Computed values

Compound, Symmetry, Functional, Remark, Formation energy [eV per atom]
GdNiGa4Ge2 (gadolinium nickel gallium germanide), "R-3m, No. 166", PBEsol, -, -0.42
cubic PbHfO3, "Pm-3m, No. 221", MACE-MPA-0 (machine-learned potential), -, -2.71
PbSiTeO6, "P-6c2, No. 188", PBEsol, -, -1.74
Sc-Rh-Au-Sn compound ScRhAuSn, "I-4m2, No. 119", PBEsol, -, -0.66
Pb3Cu2SSe4, "R3m, No. 160", PBEsol, -, -0.28
HfPtSSe3, Pm, r2SCAN+D3(BJ), -, -0.97
Co-Cu-Ag-Al compound CoCuAgAl3, "I4/mmm, No. 139", LDA, doubtful: it includes the strain energy of another functional's geometry, -0.32
Na2HfF6, Immm, PBEsol, -, -3.34
Mg-Nb-Ir compound Mg3NbIr4, "I41/amd, No. 141", PBEsol, -, -0.43
Ni-Ru-Al compound Ni2RuAl4, "R3m, No. 160", r2SCAN+rVV10, doubtful: it includes the strain energy of another functional's geometry, -0.19
CsGaSe3, Cc, BEEF-vdW, doubtful: it includes the strain energy of another functional's geometry, -0.82
RbKHfCl6, I-4, r2SCAN, -, -2.28
Hf4Si2AsS, "P-6m2, No. 187", LDA, -, -1.01
Sr-La-Ga compound SrLaGa8, "C2/m, No. 12", r2SCAN, doubtful: it includes the strain energy of another functional's geometry, -0.52
Ta-Ti compound Ta4Ti5, "I4/mmm, No. 139", SCAN, doubtful: it includes the strain energy of another functional's geometry, 0.09
PbZn2SSe2, "P3m1, No. 156", r2SCAN, doubtful: it includes the strain energy of another functional's geometry, -0.56
SnZnSe2 (tin zinc selenide), "I-42d, No. 122", PBEsol, -, -0.36
VMo3SSe7, "Pm, No. 6", r2SCAN-L, doubtful: it includes the strain energy of another functional's geometry, -0.74
Cr-Pt-Au compound CrPt4Au3, "I4/mmm, No. 139", r2SCAN, doubtful: it includes the strain energy of another functional's geometry, -0.07
Co4In3Sn3, P2/c, N12, doubtful: it includes the strain energy of another functional's geometry, -0.16
In7P4Sb3, R3m, MACE-MPA-0 (machine-learned potential), -, -0.13
In2Si4O11, "P-1, No. 2", rev-vdW-DF2, -, -2.37
cubic BiO2, -, rSCAN, doubtful: it includes the strain energy of another functional's geometry, -1.01
Au-Cu-Ag-In compound AuCu4Ag2In2, "C2/m, No. 12", SOGGA, -, -0.02